Compound  System  Theory  Remark  Shortest bond length between an F atom of the adsorbate and an Ir atom of the surface [Å]
atomic F adsorbed on Ir(111), with a quarter layer of O in fcc hollows (2×2)  θ = 0.98 nm⁻²  r²SCAN+rVV10  -  1.94
F adatom on a bare IrO2(110) slab  θ = 0.83 nm⁻²  r²SCAN+rVV10  the thin slab distorts  1.90